Computed values

Calculations on 4H-SiC(0001), with one H on each top Si atom, after adsorbing 24.4 O per nm² (0.98 nm² cell) with r²SCAN+rVV10 (remark: a rebuilt layer, which a real surface needn't reach; from a provisional projection; on the hexagonally stacked one of this polytype's two terraces) yield a ⟨ICOHP⟩ of intact Si–C back bonds, before modification, surface Si sites taking up 1 added O of -7.13 eV and a mean ICOHP of the intact Si–C back bonds after modification, for surface Si bonded to 1 added O of -7.25 eV.